Simulation summary

* bare W(110) surface, reaction MoCl5 → MoCl4* + Cl* at a full inhibitor layer of diethyl sulfide (bound by Et2S → C2H5S* + C2H5*; 2.7 per nm²), 10 Pa gas pressure, 1.48 nm² cell: transition-state theory on r2SCAN+rVV10 (remark: not checked against measurements; from a constrained structure, not a true saddle; the inhibitors move aside, over an unknown barrier; with estimated vibrations) Arrhenius activation energy of the reaction from the adsorbed state at 400 °C 0.71 eV, log10(A / s⁻¹) for the reaction from the adsorbed state at 400 °C 13.2, base-10 logarithm of the unimolecular rate constant from the adsorbed state in s⁻¹ at 400 °C 7.9, base-10 logarithm of the reverse rate coefficient in s⁻¹ at 400 °C 12.0, log₁₀ of the forward reaction rate per surface site (s⁻¹) at 400 °C, back reaction ignored 4.1
* bare CoSi2(111) slab whose topmost trilayer is Si–Co–Si, N atom (bonded to 2 C and Si) of intact adsorbed SiH(NMe2)3, surface coverage 0.91 nm⁻²: PBEsol ΔSCF on r2SCAN+rVV10 geometries (remark: not checked against measurements; at best metastable, as a reacted form is lower; the hole is probably overscreened in this small cell; a charge-transfer final state, so the main line may lie higher) N 1s core-electron binding energy shift (ΔCEBE) from N attached to 2 C and one Si in gaseous (Me2N)3SiH, with the substrate's pre-adsorption work function φ added 1.43 eV
* yttrium-doped Ga0.75Sc0.25N, hexagonal BN-like polymorph with planarity enforced, 2.08% cation-site doping, unstressed, disorder represented by a single Ga35Sc12YN48 quasirandom cell: LDA (remark: not checked against measurements) a lattice parameter 3.404 Å, lattice parameter c 4.523 Å
* gas-phase electron-impact dissociative ionization Cu(OH) + e⁻ → Cu⁺ + OH + 2e⁻: ωB97M-V//ωB97X-D3(BJ) (remark: not checked against measurements) thermodynamic energy threshold E_thr at 0 K 10.84 eV
* methylated amorphous SiO2 with 2.8 Si-CH3/nm² and 1.4 OH/nm² (model of SiOCH), reaction BuNH2 → C4H10N* + H* (by N-H scission, opening one of the surface's Si-O bonds; BuNH2 = butylamine), 10 Pa gas pressure, 1.45 nm² cell: transition-state theory on HSE06-D3(BJ)//r2SCAN+rVV10 (remark: r2SCAN+rVV10 missed its lab check on sticking probabilities; a lower path may exist; one patch of a glass that a learned potential made; the slab may have a lower form; with estimated vibrations) base-10 logarithm of the unimolecular rate constant from the adsorbed state in s⁻¹ at 250 °C -3.5
* CH3C(CH2)NCCH3* → CH3CNC(CH2)CH2* + H* on the Al-terminated θ-CuAl2(001) surface: rev-vdW-DF2 (remark: not checked against measurements) Δ_rE for separately adsorbed species 0.21 eV
* the reaction Al(CH3)2Br* → Al(CH3)2* + Br* on Al-terminated Al3Ta(110): rev-vdW-DF2 (remark: this method puts whole depositions too far uphill) Δ_rE for separately adsorbed species 0.35 eV
* amorphous In-Ga oxide (In:Ga = 3:1), O atom (bonded to 2 In and 1 Ga at 1.78 to 2.14 Å), defect-free, quenched sample 3: HSE06 on r2SCAN geometries (remark: such values missed their lab check; a learned potential made the glass) ¹⁷O quadrupolar coupling constant C_Q 4.81 MHz